Calculated properties

Ag3ZnIn (113) surface (space group P-1, triclinic) / r2SCAN (remark: perhaps lowered by a distortion) / surface energy per unit area: 0.8 J/m²